DFT results

Q: What does PBEsol give for Th2CN4 (Cmce)?
A: The magnetic moment is 0.00 Bohr magnetons per atom.

Q: What does r²SCAN give for PdSr2LiH6 (P4/mmm)?
A: The magnetic moment is 0.00 Bohr magnetons per atom.

Task: estimate the r²SCAN result for PdNa2H6 (Fm-3m).
Answer: magnetic moment 0.00 Bohr magnetons per atom

Task: estimate the r²SCAN result for Pd2ZrGe2 (I4/mmm).
Answer: magnetic moment 0.00 Bohr magnetons per atom

Q: What does r²SCAN give for Al2CaSe4 (Imma)?
A: The magnetic moment is 0.00 Bohr magnetons per atom.

Q: What does r2SCAN+rVV10 give for Hg2UO4 (P2/m)?
A: The magnetic moment is 0.00 Bohr magnetons per atom.

Q: What does r²SCAN give for PtPdMgLi (F-43m)?
A: The magnetic moment is 0.00 Bohr magnetons per atom.

Task: estimate the r²SCAN result for ordered NaBa0.75Sr0.25H3 (Pm).
Answer: magnetic moment 0.00 Bohr magnetons per atom

Q: What does r2SCANh give for Li2NaH3 (Immm)?
A: The magnetic moment is 0.00 Bohr magnetons per atom.

Q: What does HSE06 give for SbAsO4 (Pnma)?
A: The magnetic moment is 0.00 Bohr magnetons per atom.

Task: estimate the r2SCAN+rVV10 result for Ga4Se3S (R3m).
Answer: magnetic moment 0.00 Bohr magnetons per atom

Task: estimate the r2SCAN+rVV10 result for ZnGa2Se4 (P-42m).
Answer: magnetic moment 0.00 Bohr magnetons per atom

Task: estimate the r²SCAN result for Ga2Si2O7 (C2/m).
Answer: magnetic moment 0.00 Bohr magnetons per atom

Task: estimate the r²SCAN result for ScTl2KCl6 (Fm-3m).
Answer: magnetic moment 0.00 Bohr magnetons per atom

Task: estimate the r²SCAN result for CsCl-type ZnNd (remark: 4f moments left out).
Answer: magnetic moment 0.00 Bohr magnetons per atom

Q: What does HSE06 give for MgCuRbSe2 (I-4m2)?
A: The magnetic moment is 0.00 Bohr magnetons per atom.

Q: What does r²SCAN give for ordered PbZr0.5Ti0.5O3 (R3)?
A: The magnetic moment is 0.00 Bohr magnetons per atom.

Q: What does r²SCAN give for Al2CoY (Cmcm)?
A: The magnetic moment is 0.00 Bohr magnetons per atom.

Task: estimate the r²SCAN result for Cu3Si5P8 (P-4).
Answer: magnetic moment 0.00 Bohr magnetons per atom

Task: estimate the r²SCAN result for LaCo4B4 (P42/n).
Answer: magnetic moment 0.00 Bohr magnetons per atom

Task: estimate the vdW-DF-cx result for rock-salt SnTe (Fm-3m).
Answer: magnetic moment 0.00 Bohr magnetons per atom

Task: estimate the r2SCAN+rVV10 result for La4Ge4Br (I-4m2) (remark: the magnetic order is undecided).
Answer: magnetic moment 0.14 Bohr magnetons per atom

Task: estimate the r²SCAN result for AgTiO5As (Pna2_1).
Answer: magnetic moment 0.00 Bohr magnetons per atom

Q: What does r²SCAN give for MoNbTiB2 (Pmc2_1)?
A: The magnetic moment is 0.00 Bohr magnetons per atom.